First-principles data

With GGA-PBEsol, we obtain for the (001) HfTa₂N surface in No. 129 a work function of 3.13 eV.

With r²SCAN, we obtain for the (221) surface of Pd2Cu13 in P-1 a work function of 4.81 eV.

Calculations on the (311) L21 Ni₂NbGa surface (no spin) with GGA-PBEsol yield a work function of 4.52 eV.

With GGA-PBEsol, we obtain for the (102) surface of Rh2InGa in P4/mmm a work function of 4.84 eV.